| Compound | Space group | System | Method | Remark | Softest optical mode frequency at q = 0 (negative if unstable) [cm⁻¹] |
|---|---|---|---|---|---|
| Fe<sub>6</sub>PbSi | P4/mmm | - | DFT-r2SCAN | doubtful: it relaxed to a cell whose proportions differ from the given one's by over 8% | 39.53 |
| TiN | P-62m | in the TiO lattice | DFT-r2SCAN | - | 188.7 |